Computed values

Calculations on the Ta_i defect in zinc blende cadmium sulphide (F-43m) with DD-RSH-CAM yield a distance from the Ta atom to its nearest neighbour, S (charge +5) of 2.28 Å, a distance from the Ta atom to its nearest neighbour, S (charge +4) of 2.34 Å, a distance from the Ta atom to its nearest neighbour, S (charge +3) of 2.43 Å, a distance from the Ta atom to its nearest neighbour, S (charge +2) of 2.31 Å and a distance from the Ta atom to its nearest neighbour, S (charge +1) of 2.42 Å. With r²SCAN+rVV10, we obtain for Pt (isolated adatom) on HfO2 (monoclinic, bare (-111) face) (unreacted with the surface) (remark: this method missed its lab check; rests on an intact structure that is metastable against reacting with the surface; a lower structure may have been missed) a binding energy against the free atom (positive if bound) of 3.10 eV.